First-principles data

* low-density amorphous InGaZnO4 (5.53 g/cm³), O atom (bonded to 1 In, 1 Ga and 1 Zn at 1.82 to 2.15 Å), defect-free quenched configuration #4: r2SCAN (remark: such values missed their lab check; a learned potential made the glass) ¹⁷O quadrupolar coupling constant C_Q 5.86 MHz, asymmetry parameter η of the electric field gradient tensor 0.41